Calculated properties

Experiment gives unstrained AlSb (F-43m) a band gap of 1.62 eV (300 K). TASK predicts that AlSb in #216 (+1.5% equibiaxial strain in (110)) has a calculated VBM–CBM gap of 2.0 eV.
OFR2 predicts that Bi2InOSc in #123 has a density of states N(E) averaged over approximately EF ± 0.2 eV of 0.455 states/eV per atom.
PBEsol predicts that Cd3HgS3Se in Amm2 has a Debye temperature (elastic) of 193.1 K.
r2SCAN+D4 predicts that BrCaNSr in #186 has a lowest zone-center optical phonon frequency (negative if imaginary) of 52.14 cm⁻¹, an ε∞ (isotropic average) of 4.580, a static refractive index n(0) averaged over directions of 2.140 and a refractive index difference ne − no of -0.041.